Relaxed structures from a DFT study of these cases:
- an S vacancy with added 2 H near the interface of amorphous HfO2 on monolayer WS2
- an S vacancy near the interface of amorphous HfO2 on monolayer WS2

They can include metastable forms and reference structures, such as a clean host or a free molecule. Learned potentials proposed many of the starting structures, and made any amorphous part.

A periodic cell (H10Hf46O96S31W16), relaxed in r2SCAN+rVV10:
199
Lattice="12.6808 0 0 0 10.9819 0 0 0 19.6542" pbc="T T T"
S 1.239 1.351 1.542
S 4.378 1.391 1.52
S 7.532 1.355 1.526
S 2.75 4.123 1.492
S 6.016 4.129 1.457
S 9.165 4.091 1.535
S 12.324 4.093 1.54
S 1.206 6.871 1.497
S 4.37 6.862 1.488
S 7.581 6.877 1.485
S 10.741 6.856 1.499
S 2.796 9.622 1.481
S 5.987 9.622 1.502
S 9.156 9.647 1.541
S 12.325 9.635 1.511
S 10.741 1.373 1.575
W 4.396 3.283 3.026
W 5.984 5.954 3.032
W 4.392 8.688 3.045
W 2.867 0.399 3.073
W 5.894 0.4 3.071
W 12.34 0.448 3.115
W 9.12 0.471 3.108
W 1.245 3.194 3.11
W 7.535 3.208 3.072
W 10.742 3.206 3.122
W 2.796 5.949 3.057
W 9.146 5.949 3.062
W 12.324 5.946 3.075
W 1.231 8.693 3.066
W 7.55 8.692 3.067
W 10.752 8.688 3.064
H 4.391 0.517 4.146
H 4.402 2.253 4.362
S 1.301 1.341 4.645
S 7.455 1.371 4.638
S 2.837 4.135 4.639
S 5.967 4.15 4.611
S 9.124 4.127 4.648
S 1.234 6.863 4.634
S 4.401 6.86 4.604
S 7.553 6.861 4.614
S 10.724 6.856 4.622
S 2.833 9.578 4.642
S 5.95 9.581 4.649
S 9.144 9.58 4.609
S 12.335 9.58 4.633
S 10.718 1.365 4.679
S 12.338 4.133 4.664
H 9.003 10.115 6.707
H 11.242 7.434 7.023
O 2.505 2.035 7.225
H 9.023 3.412 7.172
O 12.074 2.579 7.341
O 11.912 10.668 7.289
H 6.305 5.431 7.443
O 12.133 7.514 7.387
O 9.162 10.789 7.378
Hf 10.733 1.202 7.568
O 1.609 4.769 7.62
O 6.716 6.305 7.568
O 3.656 6.63 7.636
O 5.344 3.883 7.797
O 4.321 9.794 7.831
O 8.952 2.816 7.938
O 1.919 9.778 7.978
Hf 3.111 0.524 8.331
O 5.184 1.096 8.265
Hf 1.06 2.857 8.342
Hf 3.612 4.738 8.28
O 11.026 4.984 8.36
Hf 12.664 9.288 8.426
O 7.576 8.976 8.491
Hf 0.118 5.821 8.581
Hf 6.603 2.596 8.672
Hf 3.27 8.222 8.653
Hf 5.99 10.209 8.865
O 1.312 7.511 9.074
O 7.51 0.681 9.268
O 1.058 1.12 9.309
Hf 7.215 7.041 9.278
O 9.128 6.435 9.439
O 10.716 8.847 9.43
Hf 9.11 10.059 9.427
O 10.48 0.721 9.466
O 2.999 3.201 9.585
O 7.483 4.415 9.575
Hf 9.617 4.402 9.629
O 5.309 8.088 9.593
O 0.614 4.26 9.918
O 3.716 5.562 10.162
O 3.183 0.183 10.335
O 0.46 9.703 10.377
O 5.959 2.547 10.536
O 12.199 6.546 10.46
O 11.137 3.194 10.594
O 3.072 8.291 10.787
O 5.803 10.575 10.798
O 8.452 8.54 10.868
O 8.571 2.662 11.026
Hf 10.225 7.354 10.961
O 6.518 6.233 11.116
Hf 1.181 0.529 11.204
Hf 0.896 7.932 11.195
Hf 10.323 1.575 11.341
Hf 4.633 6.968 11.323
O 8.888 10.932 11.336
Hf 7.115 1.074 11.444
Hf 2.95 4.003 11.446
O 10.267 5.339 11.4
Hf 6.859 4.171 11.572
Hf 12.213 4.677 11.649
Hf 4.051 10.188 11.875
O 1.532 5.45 11.975
O 1.807 2.312 12.103
O 11.654 8.267 12.148
O 12.06 0.768 12.221
O 4.894 4.277 12.286
O 5.261 8.607 12.503
O 2.089 10.252 12.509
Hf 8.279 9.304 12.78
O 9.3 7.401 13.009
O 4.557 0.637 13.066
O 6.873 2.449 13.057
O 8.214 4.691 13.051
O 1.53 7.895 13.055
O 3.78 6.565 13.169
O 7.154 10.887 13.201
O 9.825 1.707 13.322
O 12.327 3.588 13.384
O 9.974 9.839 13.545
O 2.807 4.037 13.691
O 12.216 6.161 13.667
Hf 1.815 6.083 14.008
Hf 11.082 7.949 14.082
Hf 11.201 0.372 14.162
Hf 1.355 2.607 14.156
O 6.049 5.969 14.213
Hf 8.559 3.033 14.302
Hf 8.083 6.299 14.413
Hf 5.058 7.767 14.355
O 7.217 8.33 14.417
Hf 1.632 9.463 14.402
Hf 5.92 0.905 14.465
Hf 4.665 4.484 14.458
O 12.275 9.596 14.578
O 1.743 0.557 14.686
O 3.588 9.114 14.853
O 4.816 2.523 15.15
Hf 11.592 4.792 15.189
O 10.024 6.182 15.153
O 0.969 4.575 15.34
O 12.47 1.776 15.369
O 1.405 7.544 15.399
O 10.211 3.284 15.484
O 7.842 4.545 15.533
O 3.462 5.83 15.499
O 7.549 1.805 15.556
O 5.739 10.309 15.68
O 10.207 0.554 15.836
O 9.95 8.724 15.902
O 2.3 2.612 16.126
O 12.016 6.57 16.419
O 5.274 7.81 16.386
O 7.884 6.947 16.5
O 5.323 4.52 16.622
Hf 7.114 8.909 16.605
Hf 1.314 0.739 16.735
O 1.674 9.687 16.663
Hf 3.927 9.527 16.863
Hf 11.25 2.109 17.06
Hf 4.267 2.481 17.116
Hf 10.2 7.124 17.13
O 11.858 4.109 17.18
O 8.108 10.538 17.188
O 3.375 0.549 17.316
Hf 1.262 4.003 17.31
Hf 7.231 5.087 17.35
Hf 0.86 7.745 17.265
O 12.101 0.142 17.433
Hf 10.29 10.195 17.378
Hf 7.777 1.572 17.524
Hf 3.84 6.008 17.467
O 3.099 7.933 17.826
O 5.831 1.58 17.939
O 1.661 5.941 17.871
O 0.581 2.235 18.032
O 11.638 8.474 17.957
O 3.286 4.017 18.073
O 9.774 1.295 18.219
O 7.854 3.452 18.167
O 5.683 9.466 18.156
O 9.202 5.671 18.253
O 8.993 8.522 18.284
O 5.708 6.12 18.533
H 5.872 10.348 18.513
H 9.577 4.879 18.655
H 5.875 6.93 19.029
H 8.883 8.352 19.224

A periodic cell (H10Hf46O96S31W16, charge +1, net moment 1 μB), relaxed in r2SCAN+rVV10:
199
Lattice="12.6808 0 0 0 10.9819 0 0 0 19.6542" pbc="T T T"
S 7.787 1.398 1.45
S 1.376 1.396 1.48
S 4.576 1.371 1.543
S 10.937 1.387 1.5
S 9.346 4.128 1.501
S 12.529 4.134 1.51
S 7.717 6.856 1.526
S 10.936 6.854 1.492
S 3.022 9.611 1.533
S 6.152 9.609 1.542
S 9.341 9.614 1.509
S 12.545 9.6 1.489
S 3.047 4.108 1.6
S 6.106 4.107 1.562
S 1.458 6.851 1.553
S 4.569 6.877 1.613
W 6.258 0.528 3.036
W 9.344 0.474 3.043
W 10.95 8.692 3.037
W 2.907 0.526 3.051
W 12.503 0.451 3.059
W 1.402 3.191 3.096
W 7.765 3.198 3.051
W 10.933 3.222 3.067
W 6.167 5.941 3.129
W 9.332 5.959 3.057
W 12.519 5.954 3.081
W 1.437 8.7 3.088
W 4.589 8.73 3.141
W 7.74 8.702 3.076
W 4.582 3.107 3.154
W 3.008 5.938 3.161
H 3.739 1.546 4.216
H 5.429 1.517 4.218
S 1.357 1.375 4.645
S 7.798 1.4 4.63
S 10.908 1.376 4.614
S 9.339 4.133 4.619
S 12.502 4.133 4.643
S 10.912 6.872 4.604
S 9.362 9.601 4.579
S 12.513 9.599 4.61
S 2.997 9.696 4.648
S 3.007 4.055 4.699
S 6.183 4.064 4.663
S 1.408 6.874 4.676
S 4.604 6.881 4.702
S 7.769 6.879 4.65
S 6.189 9.702 4.651
H 9.026 10.096 6.716
H 11.132 7.432 7.124
O 2.438 2.024 7.205
H 9.007 3.419 7.182
O 12.025 2.574 7.315
O 11.839 10.648 7.256
H 6.259 5.435 7.442
O 12.057 7.512 7.389
O 9.098 10.809 7.359
O 6.676 6.31 7.542
Hf 10.687 1.198 7.588
O 1.554 4.768 7.603
O 3.597 6.633 7.61
O 5.286 3.888 7.778
O 4.266 9.793 7.824
O 8.917 2.807 7.932
O 1.863 9.777 7.962
Hf 3.056 0.52 8.325
O 5.127 1.098 8.252
Hf 1.003 2.857 8.339
Hf 3.557 4.742 8.274
O 10.97 4.984 8.351
Hf 12.608 9.289 8.422
O 7.524 8.977 8.485
Hf 0.063 5.82 8.581
Hf 3.215 8.22 8.646
Hf 6.543 2.597 8.67
Hf 5.936 10.211 8.857
O 1.255 7.515 9.06
O 7.457 0.686 9.259
O 0.989 1.116 9.298
Hf 7.159 7.041 9.268
O 9.072 6.436 9.433
O 10.655 8.847 9.418
Hf 9.051 10.06 9.429
O 10.444 0.711 9.473
O 2.939 3.198 9.566
O 7.427 4.413 9.562
Hf 9.561 4.404 9.629
O 5.252 8.083 9.582
O 0.558 4.26 9.909
O 3.655 5.565 10.15
O 3.12 0.184 10.326
O 0.401 9.702 10.37
O 5.898 2.55 10.53
O 12.143 6.547 10.455
O 11.081 3.193 10.59
O 3.015 8.289 10.779
O 5.745 10.577 10.788
O 8.395 8.544 10.864
O 8.512 2.665 11.025
Hf 10.167 7.355 10.959
O 6.46 6.233 11.105
Hf 1.118 0.529 11.2
Hf 0.84 7.933 11.192
Hf 10.265 1.578 11.349
Hf 4.575 6.966 11.322
O 8.831 10.937 11.332
Hf 7.055 1.077 11.443
Hf 2.889 4 11.438
O 10.21 5.34 11.397
Hf 6.8 4.174 11.567
Hf 12.156 4.677 11.649
Hf 3.992 10.19 11.867
O 1.476 5.449 11.967
O 1.745 2.314 12.093
O 11.595 8.269 12.145
O 12.001 0.767 12.227
O 4.833 4.287 12.277
O 5.2 8.607 12.496
O 2.03 10.254 12.503
Hf 8.221 9.306 12.78
O 9.24 7.402 13.006
O 4.498 0.637 13.06
O 6.81 2.453 13.053
O 8.151 4.694 13.051
O 1.469 7.897 13.051
O 3.721 6.569 13.17
O 7.094 10.889 13.199
O 9.766 1.708 13.326
O 12.265 3.585 13.381
O 9.916 9.84 13.547
O 2.748 4.035 13.683
O 12.154 6.158 13.654
Hf 1.757 6.083 14.002
Hf 11.025 7.949 14.079
Hf 11.141 0.37 14.167
Hf 1.295 2.607 14.153
O 5.986 5.971 14.216
Hf 8.496 3.036 14.301
Hf 8.019 6.3 14.411
Hf 5 7.773 14.353
O 7.156 8.335 14.415
Hf 1.576 9.465 14.398
Hf 5.857 0.907 14.462
Hf 4.604 4.483 14.452
O 12.216 9.593 14.585
O 1.682 0.559 14.687
O 3.532 9.122 14.855
O 4.757 2.526 15.153
Hf 11.53 4.794 15.18
O 9.959 6.183 15.15
O 0.907 4.576 15.334
O 12.411 1.778 15.374
O 1.36 7.545 15.396
O 10.149 3.287 15.484
O 7.778 4.545 15.537
O 3.398 5.819 15.499
O 7.486 1.808 15.555
O 5.683 10.319 15.694
O 10.145 0.558 15.844
O 9.871 8.734 15.908
O 2.239 2.615 16.128
O 11.952 6.593 16.393
O 5.218 7.815 16.386
O 7.818 6.947 16.498
O 5.257 4.52 16.636
Hf 7.061 8.916 16.605
Hf 1.252 0.741 16.736
O 1.616 9.69 16.665
Hf 3.869 9.529 16.867
Hf 11.189 2.116 17.059
Hf 4.205 2.486 17.119
Hf 10.132 7.126 17.12
O 11.794 4.121 17.179
O 8.045 10.55 17.213
O 3.314 0.553 17.328
Hf 1.196 4.008 17.304
Hf 7.162 5.094 17.35
Hf 0.795 7.751 17.254
O 12.038 0.145 17.443
Hf 10.224 10.199 17.383
Hf 7.716 1.585 17.52
Hf 3.774 6.006 17.463
O 3.042 7.933 17.832
O 1.587 5.948 17.872
O 5.773 1.595 17.955
O 0.518 2.242 18.04
O 11.566 8.473 17.964
O 3.215 4.019 18.087
O 9.714 1.312 18.23
O 7.79 3.466 18.186
O 5.627 9.453 18.172
O 9.142 5.684 18.265
O 8.908 8.516 18.28
H 5.825 10.334 18.527
H 9.521 4.869 18.614
O 5.638 6.139 18.554
H 5.794 7.009 18.943
H 8.78 8.301 19.209

A periodic cell (H10Hf46O96S31W16, charge +1, net moment 1 μB), relaxed in r2SCAN+rVV10:
199
Lattice="12.6808 0 0 0 10.9819 0 0 0 19.6542" pbc="T T T"
S 4.543 1.344 1.477
S 7.697 1.342 1.49
S 10.879 1.349 1.528
S 1.325 1.358 1.486
S 6.118 4.114 1.496
S 9.32 4.088 1.512
S 12.5 4.084 1.535
S 1.395 6.821 1.535
S 10.899 6.82 1.499
S 7.696 6.854 1.52
S 2.958 9.549 1.468
S 6.127 9.623 1.543
S 9.296 9.602 1.532
S 12.48 9.577 1.491
S 2.982 4.104 1.566
S 4.53 6.86 1.573
W 2.909 0.378 2.996
W 9.28 0.449 3.083
W 12.458 0.41 3.079
W 6.119 0.505 3.074
W 1.378 3.158 3.121
W 4.643 3.159 3.093
W 7.707 3.182 3.055
W 10.9 3.18 3.093
W 2.972 5.935 3.135
W 6.13 5.929 3.102
W 9.295 5.93 3.063
W 12.485 5.917 3.09
W 1.384 8.665 3.075
W 4.54 8.71 3.105
W 7.697 8.685 3.09
W 10.902 8.656 3.054
H 3.093 2.196 3.301
H 5.013 1.647 4.154
S 10.865 1.342 4.645
S 7.688 1.382 4.65
S 9.295 4.102 4.631
S 10.873 6.831 4.621
S 7.721 6.853 4.647
S 2.964 9.63 4.647
S 9.312 9.567 4.606
S 12.474 9.556 4.624
S 1.362 1.284 4.657
S 3.023 4.085 4.701
S 6.166 4.085 4.668
S 12.482 4.095 4.666
S 1.376 6.849 4.674
S 4.565 6.871 4.679
S 6.111 9.664 4.658
H 9.034 10.102 6.721
H 11.133 7.434 7.127
O 2.447 2.031 7.208
H 9.012 3.42 7.181
O 12.033 2.577 7.312
O 11.844 10.652 7.26
O 12.058 7.515 7.389
O 9.101 10.818 7.362
H 6.26 5.435 7.452
O 6.676 6.312 7.544
Hf 10.694 1.203 7.591
O 1.559 4.771 7.6
O 3.601 6.636 7.609
O 5.293 3.891 7.774
O 4.271 9.797 7.818
O 8.922 2.81 7.933
O 1.867 9.781 7.959
Hf 3.06 0.524 8.323
O 5.132 1.101 8.25
Hf 1.011 2.86 8.338
Hf 3.562 4.745 8.272
O 10.975 4.986 8.348
Hf 12.613 9.291 8.421
O 7.528 8.983 8.481
Hf 0.068 5.822 8.578
Hf 3.22 8.223 8.643
Hf 6.548 2.6 8.669
Hf 5.94 10.214 8.856
O 1.26 7.517 9.058
O 7.46 0.69 9.259
O 0.995 1.119 9.296
Hf 7.164 7.047 9.267
O 9.077 6.44 9.43
O 10.658 8.851 9.417
Hf 9.055 10.065 9.429
O 10.449 0.712 9.476
O 2.945 3.204 9.567
O 7.432 4.416 9.56
Hf 9.566 4.407 9.626
O 5.257 8.09 9.58
O 0.564 4.264 9.907
O 3.662 5.569 10.148
O 3.125 0.188 10.324
O 0.406 9.705 10.368
O 5.902 2.554 10.528
O 12.147 6.551 10.452
O 11.086 3.197 10.587
O 3.019 8.293 10.777
O 5.749 10.581 10.787
O 8.399 8.547 10.86
O 8.517 2.669 11.024
Hf 10.171 7.359 10.956
O 6.465 6.237 11.102
Hf 1.123 0.533 11.198
Hf 0.845 7.935 11.189
Hf 10.27 1.583 11.348
Hf 4.58 6.971 11.318
O 8.834 10.94 11.332
Hf 7.059 1.081 11.441
Hf 2.893 4.006 11.435
O 10.214 5.344 11.394
Hf 6.805 4.178 11.564
Hf 12.16 4.681 11.646
Hf 3.997 10.193 11.865
O 1.48 5.455 11.964
O 1.749 2.319 12.091
O 11.6 8.272 12.142
O 12.007 0.771 12.225
O 4.839 4.29 12.274
O 5.205 8.611 12.494
O 2.035 10.258 12.501
Hf 8.225 9.31 12.777
O 8.156 4.699 13.047
O 9.244 7.406 13.003
O 1.474 7.901 13.048
O 4.502 0.641 13.058
O 6.815 2.457 13.05
O 3.726 6.572 13.166
O 7.099 10.893 13.197
O 9.771 1.711 13.325
O 12.269 3.589 13.378
O 9.921 9.844 13.544
O 2.752 4.039 13.68
O 12.159 6.162 13.652
Hf 1.761 6.088 13.999
Hf 1.299 2.61 14.149
Hf 11.03 7.952 14.075
Hf 11.147 0.373 14.165
O 5.991 5.975 14.212
Hf 8.503 3.041 14.295
Hf 5.005 7.776 14.349
Hf 4.609 4.488 14.447
Hf 8.025 6.305 14.407
O 7.161 8.339 14.412
Hf 1.581 9.469 14.395
Hf 5.862 0.911 14.459
O 12.221 9.597 14.582
O 1.687 0.563 14.683
O 3.537 9.125 14.852
O 4.762 2.531 15.147
O 9.964 6.188 15.147
Hf 11.535 4.798 15.177
O 0.912 4.579 15.33
O 12.416 1.781 15.371
O 1.364 7.549 15.392
O 7.492 1.812 15.548
O 10.154 3.291 15.482
O 7.786 4.549 15.533
O 3.403 5.824 15.494
O 5.687 10.321 15.689
O 10.151 0.562 15.841
O 9.877 8.738 15.905
O 2.245 2.618 16.123
O 11.957 6.594 16.392
O 5.222 7.817 16.383
O 7.825 6.953 16.496
O 5.264 4.524 16.629
Hf 7.065 8.92 16.599
Hf 1.257 0.745 16.733
O 1.621 9.693 16.661
Hf 3.874 9.533 16.863
Hf 11.194 2.12 17.057
Hf 4.211 2.489 17.112
Hf 10.138 7.13 17.118
O 11.801 4.124 17.176
O 8.05 10.553 17.21
O 3.319 0.556 17.325
Hf 1.204 4.012 17.299
Hf 7.168 5.097 17.344
Hf 0.8 7.753 17.25
O 12.043 0.15 17.441
Hf 10.231 10.202 17.379
Hf 7.724 1.589 17.512
Hf 3.781 6.012 17.456
O 3.048 7.938 17.83
O 5.779 1.596 17.944
O 1.596 5.951 17.868
O 0.525 2.246 18.035
O 11.574 8.476 17.959
O 3.224 4.024 18.081
O 9.717 1.321 18.227
O 7.785 3.469 18.188
O 5.631 9.457 18.168
O 9.148 5.684 18.26
O 8.922 8.522 18.282
O 5.648 6.143 18.548
H 5.831 10.34 18.518
H 9.528 4.87 18.611
H 5.806 7.018 18.925
H 8.799 8.313 19.212

A periodic cell (H10Hf46O96S31W16, charge +1, net moment 1 μB), relaxed in r2SCAN+rVV10:
199
Lattice="12.6808 0 0 0 10.9819 0 0 0 19.6542" pbc="T T T"
S 7.729 1.378 1.449
S 1.354 1.364 1.506
S 4.49 1.366 1.462
S 10.886 1.373 1.524
S 2.919 4.138 1.522
S 6.062 4.131 1.509
S 9.271 4.103 1.517
S 12.447 4.117 1.517
S 7.674 6.848 1.505
S 10.867 6.845 1.495
S 1.366 6.875 1.533
S 2.936 9.649 1.519
S 6.111 9.567 1.472
S 9.296 9.615 1.511
S 12.477 9.615 1.502
S 4.491 6.885 1.559
W 6.138 0.403 2.975
W 2.934 0.522 3.073
W 9.282 0.456 3.061
W 12.462 0.451 3.091
W 1.353 3.199 3.091
W 4.42 3.184 3.078
W 7.677 3.192 3.061
W 10.861 3.204 3.089
W 2.933 5.949 3.12
W 9.264 5.943 3.063
W 6.089 5.961 3.09
W 12.453 5.951 3.08
W 1.369 8.711 3.088
W 4.524 8.735 3.093
W 7.683 8.686 3.062
W 10.887 8.681 3.05
H 5.981 2.231 3.235
H 4.053 1.681 4.144
S 7.67 1.337 4.631
S 10.845 1.364 4.642
S 9.25 4.115 4.635
S 7.688 6.869 4.638
S 10.847 6.855 4.616
S 9.29 9.581 4.588
S 12.457 9.591 4.632
S 2.96 9.683 4.648
S 6.103 9.657 4.637
S 1.357 1.378 4.655
S 2.919 4.097 4.69
S 6.059 4.117 4.651
S 12.443 4.127 4.651
S 1.349 6.877 4.666
S 4.525 6.895 4.666
H 9.035 10.097 6.72
H 11.148 7.429 7.124
O 2.464 2.028 7.214
H 9.019 3.417 7.187
O 12.045 2.571 7.317
O 11.859 10.651 7.267
O 12.072 7.51 7.39
O 9.117 10.807 7.365
H 6.273 5.429 7.452
O 6.692 6.304 7.547
Hf 10.704 1.199 7.593
O 1.574 4.766 7.607
O 3.617 6.628 7.62
O 5.304 3.884 7.785
O 4.285 9.791 7.823
O 8.931 2.803 7.935
O 1.88 9.775 7.962
Hf 3.074 0.518 8.328
O 5.146 1.094 8.257
Hf 1.023 2.854 8.343
Hf 3.575 4.738 8.286
O 10.985 4.98 8.35
Hf 12.626 9.285 8.424
O 7.542 8.975 8.485
Hf 0.08 5.816 8.581
Hf 3.232 8.218 8.647
Hf 6.561 2.593 8.675
Hf 5.954 10.206 8.861
O 1.273 7.511 9.061
O 7.474 0.682 9.263
O 1.01 1.113 9.3
Hf 7.178 7.038 9.271
O 9.091 6.434 9.435
O 10.673 8.844 9.421
Hf 9.069 10.058 9.431
O 10.459 0.708 9.478
O 2.955 3.197 9.578
O 7.447 4.41 9.566
Hf 9.58 4.402 9.631
O 5.272 8.083 9.584
O 0.57 4.258 9.908
O 3.679 5.559 10.161
O 3.139 0.181 10.329
O 0.42 9.7 10.371
O 5.916 2.547 10.534
O 12.162 6.545 10.456
O 11.098 3.19 10.592
O 3.033 8.287 10.779
O 5.763 10.574 10.792
O 8.413 8.54 10.864
O 8.531 2.662 11.028
Hf 10.186 7.352 10.96
O 6.479 6.23 11.107
Hf 1.137 0.526 11.202
Hf 0.859 7.93 11.192
Hf 4.595 6.968 11.322
O 8.849 10.933 11.335
Hf 7.074 1.073 11.445
Hf 10.284 1.575 11.352
Hf 2.914 3.996 11.447
O 10.229 5.338 11.398
Hf 6.821 4.171 11.57
Hf 12.175 4.673 11.65
Hf 4.011 10.189 11.871
O 1.496 5.441 11.97
O 1.765 2.31 12.098
O 11.615 8.266 12.145
O 12.021 0.764 12.228
O 4.857 4.277 12.286
O 5.219 8.606 12.5
O 2.047 10.249 12.504
Hf 8.24 9.303 12.78
O 9.259 7.399 13.007
O 4.516 0.639 13.061
O 6.832 2.448 13.056
O 8.172 4.691 13.052
O 1.489 7.892 13.051
O 3.741 6.564 13.169
O 7.113 10.884 13.199
O 9.785 1.704 13.328
O 12.284 3.582 13.383
O 9.935 9.837 13.547
O 2.768 4.031 13.688
O 12.174 6.155 13.658
Hf 1.776 6.079 14.003
Hf 11.044 7.946 14.078
Hf 11.161 0.366 14.168
Hf 1.314 2.602 14.155
O 6.007 5.968 14.219
Hf 8.518 3.033 14.301
Hf 8.04 6.297 14.412
Hf 5.019 7.768 14.354
O 7.176 8.331 14.416
Hf 1.593 9.46 14.398
Hf 5.878 0.904 14.461
Hf 4.625 4.479 14.455
O 12.235 9.59 14.585
O 1.702 0.554 14.688
O 3.549 9.115 14.853
O 4.778 2.522 15.156
Hf 11.551 4.789 15.182
O 9.98 6.18 15.151
O 0.927 4.571 15.335
O 12.431 1.773 15.376
O 1.376 7.54 15.397
O 10.169 3.283 15.487
O 7.8 4.542 15.538
O 3.419 5.819 15.499
O 7.507 1.804 15.554
O 5.701 10.311 15.683
O 10.166 0.554 15.845
O 9.896 8.729 15.907
O 2.261 2.61 16.129
O 11.974 6.581 16.402
O 5.236 7.81 16.389
O 7.838 6.946 16.5
O 5.279 4.517 16.636
Hf 7.077 8.914 16.599
Hf 1.272 0.736 16.737
O 1.634 9.685 16.665
Hf 3.885 9.524 16.864
Hf 11.21 2.11 17.061
Hf 4.226 2.478 17.119
Hf 10.155 7.122 17.121
O 11.816 4.113 17.181
O 8.066 10.544 17.21
O 3.334 0.547 17.326
Hf 1.218 4.003 17.304
Hf 7.183 5.09 17.349
Hf 0.816 7.744 17.256
O 12.059 0.141 17.445
Hf 10.246 10.193 17.382
Hf 7.741 1.581 17.518
Hf 3.795 6.004 17.462
O 3.062 7.93 17.835
O 1.614 5.94 17.875
O 5.795 1.58 17.951
O 0.541 2.237 18.041
O 11.59 8.469 17.963
O 3.241 4.013 18.087
O 9.734 1.31 18.23
O 7.804 3.461 18.188
O 5.641 9.476 18.16
O 9.166 5.674 18.263
O 8.937 8.512 18.284
H 5.832 10.376 18.474
H 9.55 4.854 18.594
O 5.661 6.135 18.553
H 5.821 7.005 18.941
H 8.819 8.3 19.214
